DFT results

We ran HSE on ordered HfTe0.5Se1.5 in P-3m1 and found that its calculated energy band gap is 0.5 eV.

When intermetallic CuAuAl in I4mm is calculated with DFT-LDA, the ΔEf is -0.3 eV atom⁻¹.

When the (10-2) surface of Tl2ThTe3 in P21/m is calculated with r2SCAN+rVV10, the surface energy γ is 0.3 J/m2.

We ran r²SCAN on intermetallic HfZr3Fe6Al2 in P3m1 and found that its modulus of rigidity is 84 GPa and its Young's modulus is 208 GPa.

When siliceous ferrierite (SiO2) in Immm is calculated with r2SCAN+rVV10, the magnetic moment per atom is 0.0 Bohr magnetons per atom.

We ran r²SCAN on aluminum hafnium titanium nitride (AlHf6TiN10) in Cm and found that its average volume per atom is 12 Å³ per atom.

When Fe5Ge3B in P63/mcm is calculated with r²SCAN, the largest local moment is 1.80 Bohr magnetons, the μ_0M_s is 0.94 T, the unsigned degree of spin polarisation at EF is 34 % and the energetic preference for ferromagnetism over the lowest-lying alternative ordering is 5.6 meV per magnetic atom.

We ran r²SCAN on intermetallic Cu2Au3 in P4_132 and found that its modulus of rigidity is 30 GPa and its Young's modulus is 83 GPa.

When Dy2Se2S in Immm is calculated with HSE (remark: 4f levels left out), the calculated direct gap Eg^dir is 2.29 eV and the bandgap calculated with spin–orbit coupling (SOC) is 1.66 eV.

When the Sr12Ga8Al6O32Te (100) surface in I-4 is calculated with r²SCAN (remark: perhaps lowered by a distortion), the surface energy γ is 1.5 J/m2.

We ran r²SCAN on Ti3B2N2 in R-3m and found that its average volume per atom is 9 Å³ per atom.

When magnesium zinc arsenide (MgZn2As2) in P-3m1 is calculated with HSE, the magnetic moment per atom is 0.0 Bohr magnetons per atom.